Calculated properties

We ran LDA on tetragonal P42/nmc ZrO2 with Gd and Nb substituting 6.25% and 6.25% of the cations, respectively (no applied stress, one SQS realization with cell contents Zr28Gd2Nb2O64) (remark: not checked against measurements) and found that its minimum pseudocubic lattice parameter is 5.041 Å, its second-longest pseudocubic lattice parameter is 5.071 Å and its longest cell edge in the pseudocubic setting is 5.106 Å.
We ran HSE on wurtzite-structure AlN containing 16.7 at.% calcium and 16.7 at.% silicon relative to total cations (fully relaxed, single Al32Ca8Si8N48 SQS, single domain) (remark: the same calculation in r2SCAN+rVV10 missed its lab check) and found that its piezoelectric coefficient d31 is -2.4 pm/V and its piezoelectric coefficient d15 is -3.8 pm/V.
We ran rev-vdW-DF2 on Ti(CH2)(CH3)Cp2 adsorbed on Si-terminated C54-TiSi2(111) and found that its net charge of the adsorbed species by Bader analysis is -0.67 e, its adsorbate-induced work function change, one adsorbate per 1.82 nm² is -0.71 eV and its highest harmonic wavenumber of the adsorbate is 3163 cm⁻¹.
When wurtzite AlN containing 33.3 at.% lutetium relative to total cations ((0001) film, εxx = εyy = 0%, single SQS cell (Al32Lu16N48), single ferroelectric domain) is calculated with LDA (remark: the same calculation in r2SCAN+rVV10 missed its lab check), the substrate-clamped piezoelectric constant d33,f in the out-of-plane direction is 10.81 pm/V.
We ran PBEsol ΔSCF on r²SCAN geometries on a silicon–nitrogen defect pair (Si_Al–N_i) in wurtzite AlN [P6_3mc] (charge 0, atom: Al with 5 N at 1.91 to 2.05 Å, 2.0 Å from the defect) (remark: such values missed their lab check, which had only other elements) and found that its EB(Al 2p) − EB(Al 2p, perfect crystal) is 0.13 eV.
When a ruthenium interstitial defect in tetragonal PbTiO3 [P4mm] is calculated with r²SCAN with HSE06 band edges (remark: a lower state may be missing; less sure for a partly filled d or f shell; an unsure finite-size correction; a charge may not be stable; the host's gap is unsure), the (4+/3+) level relative to the valence band maximum is 0.71 eV and the (4+/3+) level's depth below the conduction band minimum is 2.35 eV.
When a free-standing [2-1-10] NW (diameter 0.46 nm) of Co [P6_3/mmc] (periodic cell of 4 atoms, current parallel to the wire, at 300 K) is calculated with RPBE on rescaled PBEsol geometries (remark: not checked against measurements), the Sharvin conductance at a Fermi-level offset of -0.2 eV is 3.36 G₀, the Sharvin conductance at a Fermi-level offset of -0.1 eV is 3.63 G₀, the Sharvin conductance at a Fermi-level offset of +0.1 eV is 3.95 G₀ and the Sharvin conductance at a Fermi-level offset of +0.2 eV is 3.12 G₀.
We ran HSE on a N3≡Ga• dangling bond near the SiO2/GaN(1-100) interface (depth in GaN = 0.7 Å, relative to interface 2) (remark: one site in one model; this method failed its lab check on Si and SiC) and found that its (+1/0) charge transition level above the VBM of GaN is 2.91 eV, its (+1/0) charge transition level below the CBM of GaN is 0.30 eV, its thermodynamic charge-state transition energy (+1/0) measured from the valence band top of amorphous SiO2 is 4.18 eV and its EC − Et (+1/0, a-SiO2) is 3.29 eV.